Simulation summary

adsorbate-free Ir(111), surface Ir atom (bonded to H and 9 Ir; level with the adsorbate-free surface's top heavy atom; one of 6 alike) beside reacted RuCp2 (split into C10H8Ru (on Ir) and 2 × H (on Ir)), coverage 0.98 × 10¹⁴ cm⁻² by r2SCAN on r2SCAN+rVV10 geometries (remark: other products may be lower) -> ground-state QTAIM charge of Ir -0.04 e, Bader atomic charge q(Ir) in the core-hole final state, hole charge counted -0.20 e